DFT results

## Sr2NiSn8 [P4/mmm], 119Sn Mössbauer spectrum
DFT-r2SCAN results
mean isomer shift against CaSnO3 or SnO2: 2.51 mm/s

## Ba2PdZn3Sn4 [P-4m2], recoil-free γ-ray resonance absorption by tin-119
DFT-r2SCAN results
mean isomer shift against CaSnO3 or SnO2: 2.08 mm/s

## InSn4Bi [C2/m], recoil-free γ-ray resonance absorption by tin-119
DFT-r2SCAN results
mean isomer shift against CaSnO3 or SnO2: 2.91 mm/s

## Bi2Sn3S6 [C2/m], recoil-free γ-ray resonance absorption by tin-119
r2SCAN+rVV10 results
mean isomer shift against CaSnO3 or SnO2: 3.66 mm/s

## Ba2InSn3 [Cm], recoil-free γ-ray resonance absorption by tin-119
DFT-r2SCAN results
mean isomer shift against CaSnO3 or SnO2: 2.12 mm/s

## Y3GaSn2 [Pnma], recoil-free γ-ray resonance absorption by tin-119
DFT-r2SCAN results
mean isomer shift against CaSnO3 or SnO2: 1.80 mm/s

## Pd2PtSn2 [Cmc21], 119Sn Mössbauer spectrum
DFT-r2SCAN results
mean isomer shift against CaSnO3 or SnO2: 1.65 mm/s

## Sn4Sb2TeSe [Fmm2], recoil-free γ-ray resonance absorption by tin-119
r2SCAN+rVV10 results
mean isomer shift against CaSnO3 or SnO2: 2.95 mm/s

## Sr2AgSn6 [Amm2], recoil-free γ-ray resonance absorption by tin-119
DFT-r2SCAN results
mean isomer shift against CaSnO3 or SnO2: 2.22 mm/s

## IrAu2Sn4 [C2/m], recoil-free γ-ray resonance absorption by tin-119
DFT-r2SCAN results
mean isomer shift against CaSnO3 or SnO2: 2.11 mm/s

## AuSn5Se4 [I4/mmm], recoil-free γ-ray resonance absorption by tin-119
r2SCAN+rVV10 results
mean isomer shift against CaSnO3 or SnO2: 3.34 mm/s

## Ca2Sn3 [Cmce], recoil-free γ-ray resonance absorption by tin-119
DFT-r2SCAN results
mean isomer shift against CaSnO3 or SnO2: 2.21 mm/s